Calculations on Hf$_{9}$Ta$_{10}$O$_{16}$H$_{13}$ in I$\bar{4}$m2 with r²SCAN+rVV10 yield a ΔH$_{f}$ of -1.99 eV per atom.
With DFT-HSE06, we obtain for V3(PO4)2 in Cmce a V/N of 10.3 Å³ per atom.
With DFT-r2SCAN, we obtain for Ti5NiN in P4/mmm a V/N of 14.8 Å³ per atom.
With DFT-r2SCAN, we obtain for Al$_{2}$Hf$_{3}$N$_{5}$ in I4/mmm a V/N of 10.6 Å³ per atom.
With DFT-HSE06, we obtain for NaLaAlMoO6 in P4/nmm a calculated direct band gap of 1.59 eV, a ρ$_{calc}$ of 5.62 g/cm³ and a decomposition energy (negative if stable) of 65 meV per atom.
With r²SCAN+DMFT at 600 K with a fixed double counting, paramagnetic, we obtain for Ti2TaMn3Ge3 in Amm2 (double counting: fixed, bands: r2scan, kelvin: 600) an E$_{g}$ (DMFT, paramagnetic) of 0.0 eV, a correlation-induced mass enhancement calculated with DMFT of 1.43, a DMFT Sommerfeld coefficient C$_{el}$/T per formula unit of 11.6 mJ/(mol K²), a largest long-lived local moment along one axis in paramagnetic DMFT of 0.26 Bohr magnetons and a largest instantaneous local magnetic moment along one axis from DMFT of 1.84 Bohr magnetons.
Calculations on Ti$_{3}$Mn$_{3}$Sn$_{2}$ in Pn$\bar{3}$m with DFT-r2SCAN yield a maximum local magnetic moment of 3.56 Bohr magnetons, a μ_0M_s of 0.50 T and an absolute spin polarisation at the Fermi level of 1 %.
Calculations on Mg$_{3}$Ru$_{2}$In$_{5}$ in P2$_{1}$ with DFT-r2SCAN yield a ρ$_{calc}$ of 7.19 g/cm³, a decomposition energy (negative if stable) of 94 meV per atom, an E$_{coh}$ of 3.07 eV per atom and a D(E$_{F}$) of 0.36 per eV per atom.
With DFT-r2SCAN, we obtain for FeCoP in Pnma a calculated bandgap of 0.00 eV.
Calculations on barium tetraborate (BaB$_{4}$O$_{7}$) in Pmn2$_{1}$ with DFT-r2SCAN yield a ΔH$_{f}$ of -2.81 eV per atom.
Calculations on 2H-silicon carbide with the RPA on formation and cohesion (on r²SCAN's orbitals) yield a compound formation energy from RPA total energies of -0.35 eV per atom and a RPA cohesive energy of 6.13 eV per atom. In the lab, SiC (phase not stated) shows a formation enthalpy of -15 kcal/mol (298 K). In the lab, SiC (zincblende, F-43m) shows a cohesive energy of 6.37 eV per atom.
With DFT-r2SCAN, we obtain for Zr$_{3}$Fe$_{3}$Ga$_{2}$Si in P$\bar{6}$2m a net magnetization of 0.00 μB/atom.